First-principles data

One excess In atom in Ti5Si3 [P63/mcm, hexagonal] (kick-out configuration on an Si site) was studied in r²SCAN, where its local magnetic moment on In equals 0 Bohr magnetons, its relaxation volume equals 22.3 Å³, its nearest In–Ti separation equals 2.70 angstrom and its nearest In–Si separation equals 2.99 angstrom.
Within r²SCAN, In hopping between interstitial positions in AlTi2C [P63/mmc, hexagonal] is found to have a transition-state indium magnetic moment of 0 Bohr magnetons, a relaxation volume at the saddle point of 18.5 Å³, a shortest In–Al separation in the transition-state geometry of 2.47 angstrom and a shortest In–Ti separation in the transition-state geometry of 2.80 angstrom.